1. rhombohedral yttrium oxide fluoride in R-3m, rhodium-for-yttrium substitution: r2SCAN distance from the Rh atom to its nearest neighbour, O (charge +3) 1.76 Å, displacement of the Rh atom from the lattice site (charge +3) 0.27 Å, distance from the Rh atom to its nearest neighbour, O (charge +2) 1.84 Å, displacement of the Rh atom from the lattice site (charge +2) 0.28 Å, distance from the Rh atom to its nearest neighbour, O (charge +1) 1.92 Å, displacement of the Rh atom from the lattice site (charge +1) 0.26 Å
2. magnesium aluminium oxide spinel in Fd-3m, rhodium-for-aluminum substitution: r2SCAN (remark: this charge state isn't settled) distance from the Rh atom to its nearest neighbour, O (charge -1) 2.10 Å, displacement of the Rh atom from the lattice site (charge -1) 0.01 Å, distance from the Rh atom to its nearest neighbour, O (charge -2) 2.10 Å, displacement of the Rh atom from the lattice site (charge -2) 0.02 Å